Computed values

Calculations on tetragonal Zn$_{3}$S$_{2}$Te (No. 119) with DFT (PBEsol) yield a mean atomic volume of 21.9 Å³/atom.
Calculations on tetragonal Hf$_{3}$SiO$_{8}$ (No. 121) (fixed Hf$_{3}$GeO$_{8}$ cell) with HSE06 hybrid DFT yield a lowest optical-branch frequency at the BZ center (negative for an imaginary mode) of 80.58 cm⁻¹.
Calculations on YSi2NbO8 (I-4m2) with LAK yield a theoretical minimum direct energy gap of 3.249 eV.
Calculations on tetragonal YSeF (No. 129) with DFT (PBEsol) yield a harmonic average of the effective mass of holes over crystal directions of 0.411 m₀, a Hill-averaged shear modulus G$_{H}$ of 54.92 GPa, an aggregate Young's modulus Y (VRH) of 139.6 GPa, an elastic constant C$_{11}$ of 168.1 GPa and an elastic constant C$_{12}$ of 72.08 GPa.
With r2SCAN meta-GGA, we obtain for tetragonal La$_{4}$SnP (No. 123) a ρ$_{calc}$ of 5.905 g/cm3, a mean nearest-neighbour (NN) spacing of 3.129 Å, a cell parameter a of 5.172 Å, a c lattice constant of 7.416 Å and a La-site bond length averaged over the 10 nearest neighbours of 3.478 Å.
With MACE-MPA-0+D3(BJ) (machine-learned potential), we obtain for orthorhombic SbGaO$_{3}$ (No. 54) a mean atomic volume of 13.6 Å³/atom.
With DFT (PBEsol), we obtain for rhombohedral Y$_{2}$PdZnO$_{6}$ (No. 148) a theoretical band gap E$_{g}$ of 1.68 eV.
With HSE06 hybrid DFT, we obtain for cubic HfTaAl$_{4}$ (No. 216) a Poisson's ratio from the Hill-averaged bulk and shear moduli of 0.219, a longitudinal sound speed in the polycrystalline material of 5.838 km s⁻¹, a shear sound speed (polycrystalline) of 3.500 km s⁻¹ and a Debye temperature from elastic constants of 454.3 K.